formula & space group & method & average distance from the Se site to its 4 nearest neighbors [Å] \\
\hline
C2F6Se & P2_1/m, #11 & rev-vdW-DF2 & 2.042 \\